Simulation summary

LAK ΔSCF on r²SCAN geometries predicts that a random atom in amorphous In-Zn oxide (In:Zn = 1:3) (defect-free) (remark: not checked against measurements; a learned potential made the glass) has a core-level In 3d binding-energy shift (relative to its element's mean in the defect-free film, mean over 8 sites) of 0.01 eV, a core-level In 3d binding-energy shift (relative to its element's mean in the defect-free film, lowest of 8 sites) of -0.29 eV, a core-level In 3d binding-energy shift (relative to its element's mean in the defect-free film, highest of 8 sites) of 0.27 eV, a scatter (1σ) of the core-level In 3d binding-energy shift (over 8 sites) of 0.18 eV, a core-level In 3d binding-energy shift (relative to its element's mean in the defect-free film, mean over the 3 sites where it's bonded to 5 O) of -0.06 eV and a core-level In 3d binding-energy shift (relative to its element's mean in the defect-free film, mean over the 5 sites where it's bonded to 6 O) of 0.06 eV.
HSE06-D3(BJ)//r²SCAN+rVV10 predicts that a full inhibitor layer of (dimethylamino)trimethylsilane (bound by SiMe3(NMe2) + H* → SiC3H9* + C2H7N) on amorphous TiO2 surface with an OH density of 4.1 nm⁻² (grafting density 3.4 molecules/nm², 1.46 nm² simulation cell) (remark: r2SCAN+rVV10 missed its lab check on layers' densities and losses; one patch of a glass that a learned potential made) has a mean reaction energy per molecule of -1.16 eV and a reaction energy of putting back the most weakly held molecule of -1.08 eV.
rev-vdW-DF2 predicts that the transition state for diffusion of C into the Ru(10-10) surface (1.4 C atoms/nm², between its most stable site on the surface and that up to 2.15 Å deep) has a largest displacement of a host atom of 0.83 Å and a strain energy of the host lattice of 1.70 eV.
r²SCAN + T-matrix and Boltzmann transport gives an O_i center in wurtzite aluminium nitride (charge state -2, free-carrier scattering neglected, defect concentration 1 × 10²⁰ cm⁻³, directionally averaged) (remark: this method missed its lab check on dopants that give free carriers; the defect's scattering is probably a little low) a lattice thermal conductivity at 300 K (with only the defect's force-constant change, as if it had no mass) of 124 W/(m K).
scalar-relativistic PBE0 gives a pair of neutral Al and W atoms in vacuum (lowest electronic state found, unrestricted calculation) (remark: unlike r2SCAN's) a net number of unpaired spins (0.7 Å apart) of 3.
harmonic transition-state theory on optB88-vdW//rev-vdW-DF2 predicts that MoCl2* + H* → MoCl* + HCl* on Si-terminated Mo3Si(110) (remark: the same calculation in rev-vdW-DF2 missed its lab check on barriers) has a log10 of the forward rate constant in s⁻¹ (200 °C, per site at unit coverages) of 3.0, a log10 of the forward rate constant in s⁻¹ (300 °C, per site at unit coverages) of 5.0, a log10 of the forward rate constant in s⁻¹ (400 °C, per site at unit coverages) of 6.4 and a log10 of the backward rate constant in s⁻¹ (300 °C, per site at unit coverages) of 12.1.
HSE gives the H_i–P_Si center in beta-trisilicon tetranitride (charge +1, spin 1/2, about C1 symmetry, nucleus: N with 3 Si at 1.73 to 1.74 Å, 2.41 Å from the atom with the most spin) (remark: this charge is never the stable one) an isotropic ¹⁴N hyperfine coupling a of 5.08 MHz, an axial ¹⁴N hyperfine coupling b (A∥ = a + 2b) of 2.78 MHz, a quadrupole coupling eQVzz/h of ¹⁴N of -2.27 MHz, a field-gradient asymmetry η of 0.07, a net spin on the atom (in its Voronoi cell) of 0.044 electrons and a net s spin on the atom (in its PAW sphere) of 0.002 electrons.
r²SCAN+rVV10 predicts that ZrCl4 on TiN(111) covered by a full layer of O at the positions the next N atoms would take (coverage 1.08 × 10¹⁴ cm⁻², molecular state) (remark: an idealized termination; at best metastable, as a reacted form is lower in r2SCAN+rVV10) has a shortest nonbonded distance from adsorbate Zr to surface O of 3.57 Å and a largest change in Zr-Cl bond length on adsorption of -0.004 Å.
LC-ωPBE + transition-state theory with a kT/h prefactor gives a Si dangling bond (backed by two N and one O) near the interface of Si2N2O on Si(001) (3.4 Å into the amorphous Si2N2O from interface 2, total charge 0, reaction: Si• + H2 → Si-H + H) (remark: one path at one site in one model; the released atom ends up bonded, not free; an end point may not be fully relaxed; not checked against measurements) a log10 of the zero-point-corrected forward rate per second (at 125 °C) of 3.7 and a log10 of the zero-point-corrected forward rate per second (at 400 °C) of 7.7.
r²SCAN+rVV10//rev-vdW-DF2 predicts that the reaction Rh(EtCp)(chd)(g) + 39/2 O3(g) → Rh(s) + C6H6(g) + 7 CO2(g) + 39/2 O2(g) + 11/2 H2O(g) (chd: 1,3-cyclohexadiene) (remark: this method missed its lab check, putting depositions too far uphill) has an electronic reaction energy of -75.49 eV, a reaction free energy with each gas at 1 bar (200 °C) of -83.90 eV, a reaction free energy with each gas at 1 bar (300 °C) of -85.72 eV and a reaction free energy with each gas at 1 bar (400 °C) of -87.49 eV.
HSE predicts that the F_i–F_O center in indium gallium zinc oxide (P2/m) (Ga and Zn ordered in rows, charge +2, spin 1, on the O site with 2 Ga and 2 Zn at a mean 1.99 Å, about C1 symmetry, nucleus: O with 1 Ga at 1.82 Å and 2 Zn at 2.10 to 2.13 Å, 5.79 Å from the atom with the most spin) (remark: the defect's images may have set the spin's place) has a net p spin on the atom (in its PAW sphere) of 0.422 electrons.
LAK on r²SCAN geometries predicts that an O atom (bonded to 2 In and 2 Ga; 3.96 Å from the defect) at an O vacancy (charge 0; the missing O was bonded to 2 Ga and 1 Zn; nearest metals Ga at 1.5 Å, Ga at 1.8 Å, Zn at 2.7 Å, Ga at 3.4 Å and Zn at 3.5 Å) in amorphous In-Ga-Zn-O (In:Ga:Zn = 1:3:2) (remark: such values missed their lab check; a learned potential made the glass) has a quadrupole coupling C_Q of ¹⁷O of 2.31 MHz.